Q: What does HISS give for a (10-10)-oriented WCr2 surface in P6_3/mmc (8.2 Å thin film)?
A: The near-Fermi-level density of states (DOS, window half-width ≈ 0.2 eV) is 0.538 states/eV per atom.

Q: What does DFT (PBEsol) give for Zr4Ti2Ni9 in Cm?
A: The formation enthalpy is -0.32 eV/atom.